hydroxylated m-HfO₂(1̄11) slab with 2.3 singly coordinated and 2.3 bridge-bonded OH groups per nm² of surface, surface Hf atom (bonded to 6 O, and to Cl of the adsorbate; 1.7 Å below the adsorbate-free surface's top heavy atom) beside reacted SiH3Cl (split into SiH3 (on Hf and O) and Cl (on Hf)), adsorption density 0.76 nm⁻² by PBEsol ΔSCF on r2SCAN+rVV10 geometries (remark: its lab check passed, but had no case like this; its calibration, in a metal, may not carry over; other products may be lower; less sure for a transition metal in a compound) => binding energy E_b of the hafnium 4f7/2 level with respect to the vacuum level of the surface without adsorbates (calibrated to one measured line) 21.06 eV